DFT results

| compound | symmetry | system | method | remark | result |
|---|---|---|---|---|---|
| Ba2 I1 P1 | R-3m | neutral Ba vacancy defect (VBa), vs. pure elements, 28 atoms/cell | r2SCAN+D4 | - | formation energy 4.95 eV |
| Sr2Zn4InAl3 | P-4m2 | neutral Al vacancy (4-fold site), 30-atom cell, from the pure elements | GGA-PBEsol | - | formation energy 1.39 eV |
| Ta5Nb3Ru | Imm2 | - | GGA-PBEsol | - | formation energy -0.12 eV/atom |
| Au1 Cu2 In1 | I-4m2 | neutral antisite In on the Au sublattice (InAu), vs. pure elements, 36 atoms/cell | GGA-PBEsol | - | formation energy 0.80 eV |
| BaZrAs2O8 | C2/m | Sn substituting for As, 1 in 8 | BEEF-vdW | doubtful: it includes the strain energy of another functional's geometry | substitution energy 2.02 eV |
| W | Pm-3n | Ti on a lattice site (TiW) (14-fold site), x_Ti = 6.25% | TASK | - | density of states within about 0.4 eV of the Fermi level 0.467 states/eV per atom |
| Se2 Te1 | - | Se-site Cl (ClSe) in a sheet, site fraction 1/24 | r²SCAN | - | lattice constant a 4.001 Å; height between the outermost atoms 3.416 Å; mean distance from the doped site to its 3 nearest neighbours 2.952 Å; change in area per atom 2.343 % |
| Co2 Fe1 Ni1 | P4mm | - | GGA-PBEsol | - | longitudinal speed of sound in a polycrystal 6.304 km/s; transverse speed of sound in a polycrystal 3.410 km/s; elastic Debye temperature 516.0 K |
| Au3 Pt1 | Pmm2 | - | GGA-PBEsol | - | density of states within about 0.4 eV of the Fermi level 0.451 states/eV per atom |
| S5 Se1 Sn3 | P31m | - | LDA | - | formation energy -0.47 eV/atom |
| Au1 Ba2 Rh1 Sr2 | P-4m2 | - | GGA-PBEsol | doubtful: the cell and its end members may not have kept one structure | energy of mixing from Sr4RhAu and Ba4RhAu in the P4/mmm structure 8.821 meV/atom |
| Al1 Co3 | I4/mmm | - | EAM (force field) | - | bulk modulus 177 GPa |